When the reaction O-SiH3* + H2O + H2O → O-SiH2(OH)* + H2 + H2O (co-reactant's ligand exchange; following O-H* + SiH3(NiPr2) → O-SiH3* + HNiPr2; the grafted Si is bonded to one O of the surface) on hydroxylated (101) surface of α-cristobalite SiO2, 4.9 OH nm⁻², all single silanols (1.63 nm² supercell) is calculated with rev-vdW-DF2//r2SCAN+rVV10 (remark: r2SCAN+rVV10 missed its lab check on barriers; a higher saddle may lie on the way), the E_a from the adsorbed state is 1.27 eV, the TS energy vs. separated reactants is -0.03 eV and the barrier for the back reaction of the adsorbed products is 1.64 eV.

When a free-standing (101) film of 6 cation layers cut from polar orthorhombic (Pmn21) HfO2 (indexed on a 3.4 × 5.1 × 3.8 Å cell, bare, faces named by its polarization as cut) is calculated with LDA on r2SCAN+rVV10 geometries (remark: not checked against measurements; the film left that phase as it relaxed, and what it became depends on the search), the surface excess energy per unit area relative to the parent crystal, averaged over both sides is 1.608 J m-2, the E − E(bulk monoclinic P21/c) is 538.1 meV per cation and the ΔE_vac (P+ surface minus P− surface) is 0.00 eV.

When Mn_Al substitution at the Σ3 (112)[1-10] STGB in CsCl-type NiAl (solute coverage of 1.24 nm⁻²) is calculated with r2SCAN + Landauer transport (remark: this method missed its lab check on pure metals' clean boundaries; what a magnetic solute adds depends strongly on the functional; may not be converged), the spin-up channel area-specific resistance is 0.616 fΩ m² and the spin-down resistance-area product is 0.741 fΩ m².

When an H atom (of a hydroxyl; nearest O at 1.017 and 1.51 Å; its O has Zn at 1.94 Å (which has 5 O), In at 2.11 Å (5 O)) at interstitial H (charge +1; as a hydroxyl; nearest metals Zn at 2.3 Å, In at 2.4 Å, Ga at 2.5 Å, Zn at 2.7 Å and In at 3.0 Å) in amorphous In-Ga-Zn oxide (In:Ga:Zn = 4:2:3) is calculated with LAK on r2SCAN geometries (remark: such values missed their lab check, which had only other elements; a learned potential made the glass; includes a lasting rearrangement of the glass), the nuclear quadrupole coupling constant C_Q of ²H is 0.147 MHz and the quadrupole asymmetry parameter η is 0.16.

When an isolated pair of neutral Be and Sn atoms (lowest electronic state found, the interaction energy over the bare nuclei's repulsion) is calculated with scalar-relativistic r2SCAN (remark: not checked against measurements), the screening function χ at an internuclear separation of 1.5 Å is 0.00313, the screening function χ at an internuclear separation of 1.6 Å is 0.00197, the screening function χ at an internuclear separation of 1.8 Å is 0.000317, the screening function χ at an internuclear separation of 2 Å is -0.000628 and the screening function χ at an internuclear separation of 2.2 Å is -0.00109.

We ran optB88-vdW//rev-vdW-DF2 on the reaction AlH2I* → AlH2* + I* on Al-terminated γ-TiAl(110) (remark: this method puts whole depositions too far uphill; a bond is so stretched that an adsorbate may be little more than its pieces) and found that its reaction energy relative to isolated adsorbed species, without coadsorbate interactions is 0.35 eV.

We ran PBEsol + a Boltzmann size-effect model on NiSi (space group Pmmn) (averaged over orientations, single crystal with fully diffuse surfaces, with the a axis shorter than b) (remark: not checked against measurements; its bulk resistivity comes from a calculation that missed its lab check) and found that its electrical resistivity as a 5 nm thin film at 295 K is 22.2 μΩ-cm, its electrical resistivity as a 10 nm thin film at 295 K is 16.2 μΩ-cm, its electrical resistivity as a 20 nm thin film at 295 K is 12.9 μΩ-cm and its electrical resistivity as a 50 nm thin film at 295 K is 10.8 μΩ-cm.

We ran HISS + one-dimensional multiphonon theory with HSE06 coupling on Sb_N in beta-trisilicon tetranitride (space group P63/m) (N site with 3 Si ligands, mean bond length 1.74 Å, net spin moment 1 μB when the charge is -1 and 0 μB when it is -2, metastable geometry at charge -2) (remark: it has rearranged away from the named sites; one charge is never the lowest (negative U); such values missed their lab check badly, and real capture can be far faster) and found that its σ_n (direct multiphonon, 300 K, q = -1) is 1.1e-16 cm².

We ran r2SCAN+rVV10 on the reaction Hf-O + H2O → Hf-OH + H-O of one molecule with one Hf-O bond in amorphous HfAl2O5 (at one 2 Å bond picked as typical, with the attacked Hf bonded to 7 O, and the leaving O to 1 Al and 2 Hf at angles of 103° and 121° to the bond, at the transition state) (remark: a learned potential made the glass; other bonds change too; the attacked bond doesn't fully break) and found that its wavenumber of the imaginary mode with the remaining glass immobilised is 179 cm^-1, its Hf–O distance (attacked atom to leaving atom) is 2.03 Å, its separation between the Hf under attack and the incoming molecule's O is 2.30 Å, its distance between the attacking molecule's oxygen and the transferring hydrogen is 0.98 Å and its distance of the transferred hydrogen atom from the leaving oxygen atom is 2.04 Å.

When a lone Pt adatom at a step of Cu(100) whose edge runs along a close-packed row is calculated with transition-state theory on RPBE with r2SCAN+rVV10's prefactor (remark: the same calculation in r2SCAN+rVV10 missed its lab check on barriers), the periphery-diffusion hopping rate per path along the foot of the step at 25 °C is 100000 s⁻¹, the periphery-diffusion hopping rate per path along the foot of the step at 100 °C is 3.1e+06 s⁻¹, the periphery-diffusion hopping rate per path along the foot of the step at 250 °C is 1.6e+08 s⁻¹ and the periphery-diffusion hopping rate per path along the foot of the step at 400 °C is 1.4e+09 s⁻¹.

When bis(ethylcyclopentadienyl)ruthenium adsorbed on a full inhibitor layer of (dimethylamino)trimethylsilane (bound by SiMe3(NMe2) + H* → SiC3H9* + C2H7N; 3.0 per nm²) on hydroxylated m-ZrO2(-111), bridging OH coverage 4.5 nm⁻² (surface cell area 1.33 nm²) is calculated with ωB97M-V//r2SCAN+rVV10 (remark: not checked against measurements), the molecular E_ads, negative for exothermic adsorption is -0.69 eV.

When Al on Ga's site next to interstitial N in wurtzite GaN (space group P63mc) (charge +1, spin 1, about Cs symmetry, nucleus: Ga with 4 N at 1.90 to 1.98 Å, 2.68 Å from the atom with the most spin) is calculated with DD-PBE0 on HSE06 geometries, the ⁶⁹Ga nuclear quadrupole coupling eQV_zz/h is 47.0 MHz and the Voronoi atomic spin population ρ is 0.033 electrons.

We ran DFT-r2SCAN on lanthanum on hafnium's site in a stack of monoclinic HfO2(010) sandwiched between TiN(001) electrodes with 7.5 more oxygen atoms per nm² (in m-HfO2, 3.0 Å from the outermost atomic plane of the electrode at interface 1, coordinated by 7 O, 9.4×10¹³ cm⁻²) (remark: one site in one model; includes another atom's leaving its site; includes a wider rearrangement of the stack; not checked against measurements) and found that its formation energy at the electrode Fermi level, referenced to dhcp La and hcp Hf is 1.79 eV.

We ran r2SCAN on r2SCAN+rVV10 geometries on the reaction Si-Si + H2O → Si-OH + H-Si of one molecule with one Si-Si bond in SiOₓ (amorphous, x = 1.75, cell formula Si40O70) (at one 2.35 Å bond picked for a low product and as typical, with the attacked Si bonded to 3 O and 1 Si, and the leaving Si to 3 O and 1 Si at angles of 102°, 103° and 132° to the bond) (remark: not checked against measurements; the glass is a bond-switching model) and found that its energy of the molecular precursor state relative to the gas-phase molecule plus the empty glass is -0.42 eV.

When a Zn atom (neighbours O at 1.98, 2.00 and 2.01 Å; H at 1.65 Å; nearest metal Zn at 2.66 Å; 1.65 Å from the defect) at an O vacancy holding one H (charge +1; as H on metal; the missing O was bonded to 1 Ga and 3 Zn; nearest metals Zn at 1.8 Å, Zn at 1.9 Å, Zn at 2.6 Å, Ga at 3.0 Å and In at 3.4 Å) in am-InGaZnO4 is calculated with HSE06 ΔSCF on r2SCAN geometries (remark: not checked against measurements; a learned potential made the glass; without the cell's charged background, about 0.2 eV higher per unit of positive charge), the ΔBE(Zn 2p) relative to the Zn mean in the defect-free film is 0.42 eV.

We ran DFT-r2SCAN on the fcc Cu(111) / 7 atomic planes of N-terminated rock-salt TiN(111) / hcp Ru(0001) junction (layers named in order from the bottom, domain matching 13:9:12 in surface cells, strain within 2.5%, close-packed rows offset in azimuth by 14° then 30° relative to the preceding layer) (remark: this method missed its lab check; an idealized interface) and found that its W_ad of the Cu(bottom)/TiN interface is 1.84 J m-2 and its work of adhesion W_ad of the interface between TiN and the top Ru layer is 2.64 J m-2.

We ran r2SCAN+rVV10 on cobalt cluster (n = 4) on a bare TiN(100) substrate (minimum-energy piled-up or vertical arrangement) and found that its shortest Co-Co bond length in the cluster is 2.22 Å, its shortest bond length to surface N is 1.82 Å, its cluster net charge from Bader analysis is -0.22 e, its Hirshfeld-partitioned net spin moment on the supported cluster is 7.1 μ_B and its cluster adhesion energy referenced to the unrelaxed gas-phase cluster in its supported shape (positive means bound) is 6.11 eV.

When the gas-phase dissociative ionization e⁻ + TaF4(SMe) → TaF4 + SMe⁺ + 2 e⁻ is calculated with r2SCAN-D4//ωB97X-D3(BJ) (remark: not checked against measurements), the 0 K thermochemical threshold energy is 12.38 eV.

When fluorinated β-Ga2O3(010), with 2.9 terminal F and 8.7 bridging F per nm² is calculated with HSE06//r2SCAN+rVV10 (remark: the surface is metastable, as it has a lower form; a thin slab's edges, which may be those of its other face), the VBM energy with respect to the vacuum level is -9.83 eV and the conduction band edge position with respect to the vacuum level is -5.24 eV.

When the gas-phase dissociative ionization e⁻ + CoCp(CO)(N2) → Co(CO)(N2)⁺ + Cp + 2 e⁻ is calculated with r2SCAN-D4//ωB97X-D3(BJ) (remark: not checked against measurements; a ground state's spin is unsure), the 0 K thermochemical threshold energy is 10.54 eV.

When the etch step (*Si)GeF3 + F(g) → *Si• + GeF4(g) (F• breaking the last Ge-Si back bond, from the Ge side; once the site has reacted with 2 F2) on Si0.5Ge0.5(100) 2×1 with a single F bonded to each dimer atom (reactant-state bonds at one Ge centre: r(Ge–F) = 1.70/1.74/1.75 Å, r(Ge–Si) = 2.38 Å, cell area = 1.22 nm²) is calculated with RPBE//r2SCAN+rVV10 (remark: not checked against measurements; one random arrangement of the alloy), the overall reaction energy, separated reactants to separated products is -3.77 eV.

When the reaction SiH2OC(CF3)(CHC(CF3)(O))* → SiHOC(CF3)(CHC(CF3)(O))* + H* on Ir(111) is calculated with harmonic transition-state theory on RPBE//rev-vdW-DF2 (remark: no saddle was found on the path), the log10 of the reverse rate coefficient in s⁻¹ per surface site at 300 °C, for unit coverages of the reacting species is 6.3.

When self-trapped holes (a peroxide at charge +2) in amorphous In-Ga-Zn oxide (In:Ga:Zn = 4:1:1) (on atoms within a few Å of an O site at the top of the valence band, originally bonded to Ga at 1.83 Å, Zn at 1.94 Å, Zn at 2.10 Å, In at 2.17 Å, Fermi level at the conduction band minimum, against the perfect film) is calculated with HSE06 (relaxed in HSE06) (remark: a learned potential made the glass; not checked against measurements, and a related check on crystals missed; one site in one model; includes a lasting rearrangement of the glass; a lower form of another sort isn't counted), the formation energy at charge +1 is 1.87 eV.

When the elementary step CH3CH(C)NCHCNC(CH2)CH2* + O* → CH3CH(C)NCHCNC(CH)CH2* + OH* on Ni(111) is calculated with rev-vdW-DF2 (remark: not checked against measurements), the reaction energy relative to isolated adsorbed species, without coadsorbate interactions is 0.74 eV.

When the dissociative (e,2e) reaction of gas-phase RhH(CO)3 leading to neutral Rh(CO)3 and the H⁺ ion is calculated with ωB97M-V//ωB97X-D3(BJ) (remark: not checked against measurements), the 0 K thermochemical threshold energy is 16.51 eV.

When wurtzite GaN with In on 16.7% of the cation sites ((0001) film at -3% biaxial strain, one quasi-random Ga40In8N48 cell, single domain) is calculated with DFT-r2SCAN (remark: not checked against measurements), the piezoelectric coefficient e33 is 0.49 C m⁻², the piezoelectric coefficient e31 is -0.74 C m⁻², the piezoelectric coefficient e15 is -0.48 C m⁻² and the piezoelectric stress constant e31,f of a clamped thin film is -0.87 C m⁻².

We ran transition-state theory on r2SCAN+rVV10 on the reaction [C5H7O2]* + Mo(PhEt)2 → [C5H7O2]Mo(PhEt)* + PhEt (Mo(PhEt)2 = bis(ethylbenzene)molybdenum) at a full inhibitor layer of acetylacetone (enol) (bound by Hacac → C5H7O2* + ½ H2; 3.3 per nm²) on clean Mo(110) (1.54 nm² surface unit cell, gas-phase pressure of 10 Pa) (remark: not checked against measurements; from a constrained structure, not a true saddle; the true top may be higher; with estimated vibrations) and found that its log10 of the net turnover frequency in s⁻¹ at 150 °C, neglecting competing reactions is -17.7, its log10 of the net turnover frequency in s⁻¹ at 250 °C, neglecting competing reactions is -14.1 and its log10 of the net turnover frequency in s⁻¹ at 350 °C, neglecting competing reactions is -11.6.

When m-phase Hf0.5Zr0.5O2 (P21/c) containing barium at 6.25% and tantalum at 12.5% of all cations (fully relaxed, single Hf13Zr13Ta4Ba2O64 SQS) is calculated with DFT (LDA) (remark: not checked against measurements), the pseudocubic short-axis length is 5.113 Å, the intermediate pseudo-cubic cell parameter is 5.176 Å and the longest cell edge in the pseudocubic setting is 5.247 Å.

We ran r2SCAN-D4//ωB97X-D3(BJ) on the gas-phase reaction between MoO2Cl2 and H2O yielding the addition product MoO(OH)2Cl2 (remark: not checked against measurements) and found that its enthalpy of activation at 298 K (singlet pathway, from separated reactants) is 54.5 kJ/mol.

When an isolated F⁰–Ne⁰ atom pair (lowest state found, referenced to the free atoms) is calculated with scalar-relativistic ωB97M-V (remark: not checked against measurements), the pair interaction energy at an interatomic distance of 0.7 Å is 74.08 eV, the pair interaction energy at an interatomic distance of 0.8 Å is 45.20 eV, the pair interaction energy at an interatomic distance of 0.9 Å is 29.91 eV, the pair interaction energy at an interatomic distance of 1 Å is 21.66 eV, the pair interaction energy at an interatomic distance of 1.1 Å is 15.22 eV and the pair interaction energy at an interatomic distance of 1.2 Å is 9.569 eV.

When F⁻-induced scission of the Si-Br bond of the halogen-etched Si model cluster Si(SiH3)3-Br in water (1 M etchant, 3 more waters treated explicitly, associative channel) is calculated with PBE0-D3(BJ)/SMD//B3LYP-D4 (remark: this method missed its lab check; rough, as its top isn't a saddle), the ΔG‡ at 25 °C (maximum rise in G from the reactants or any prior minimum) is 54.2 kJ/mol and the log10 of the Eyring rate constant per bond (s⁻¹) at 25 °C and 1 M etchant is 3.3.

We ran DFT-PBEsol on wurtzite AlN with Ca on 16.7% of the cation sites and Zr on 16.7% of the cation sites ((0001) film at +2% biaxial strain, one quasi-random Al32Ca8Zr8N48 cell) (remark: not checked against measurements) and found that its clamped static relative permittivity perpendicular to the c axis is 11.16 and its ε_∥(0) for E ∥ c at fixed strain is 15.04.